Calculated properties

C on O's site with added H near the interface of amorphous Al2O3 on β-Ga2O3(-201) (3.4 Å into the β-Ga2O3 from interface 1) was studied in HISS (remark: one site in one model; a metastable level in HSE06; the same calculation in HSE06 missed its lab check), where its ε(+2/+1) above the β-Ga₂O₃ valence band maximum equals 2.69 eV, its ε(+1/0) above the β-Ga₂O₃ valence band maximum equals 3.61 eV and its ε(0/-1) above the β-Ga₂O₃ valence band maximum equals 3.26 eV.